Calculated properties

We ran DFT (PBEsol) on Au3NbSe3Te [R3m, rhombohedral] and found that its computed band gap is 0.57 eV.